Computed values

[DFT (r2SCAN)] rhombohedral HfTa2Mn9 (R-3m): D(E_F) with spin-orbit interaction = 0.64 per eV per atom, cohesive energy E_c including the spin-orbit interaction = 4.19 eV atom⁻¹
[hybrid DFT (HSE06)] hexagonal RaCeN2 (P6_3/mmc): computed smallest direct gap = 1.62 eV, computed band-gap energy (incl. SOC) = 1.52 eV, computed minimum vertical band gap in the presence of SOC = 1.52 eV
[DFT (r2SCAN)] Pd4AuZn5 (P4/mmm): Pd 4d PDOS at E_F (states/eV/Pd atom) = 0.13, Au 5d PDOS at E_F (states/eV/Au atom) = 0.079, Zn 3d PDOS at E_F (states/eV/Zn atom) = 0.006
[DFT (r2SCAN)] YAmO4 (R-3m): shortest Am–O bond length = 2.15 Å, shortest Y–O bond length = 2.36 Å
[DFT (r2SCAN)] orthorhombic CmVS3 (Pnma): electron density-of-states effective mass = 0.62 m0, conduction-band effective DOS at 300 K = 1.2e+19 cm⁻³, CB1–CB2 separation within the CBM spin channel = 0.13 eV, absolute energy difference between the majority- and minority-spin conduction band edges = 0.02 eV, hole eff. mass = 2.2 m0, m_h* (DOS) = 2.5 m0
[DFT (r2SCAN)] orthorhombic Mg3MoN4 (Pmn2_1): electric field gradient V_zz at Mo = 4.07 ×10²¹ V/m², molybdenum electric field gradient (EFG) asymmetry parameter = 0.23, magnitude of the Mo quadrupole coupling constant = 2.16 MHz, highest NQR transition frequency for Mo = 0.642 MHz
[DFT (r2SCAN)] triclinic LiCdBO3 (P-1): second-order elastic constant C11 = 153 GPa, second-order elastic constant C12 = 80.1 GPa, second-order elastic constant C13 = 65.6 GPa, second-order elastic constant C22 = 221 GPa, second-order elastic constant C23 = 45.6 GPa, second-order elastic constant C33 = 94.7 GPa
[r2SCAN+rVV10] Rb2Sc2NpS6 (C2/m): magnitude of the Sc quadrupole coupling constant = 2.53 MHz, highest NQR transition frequency for Sc = 0.540 MHz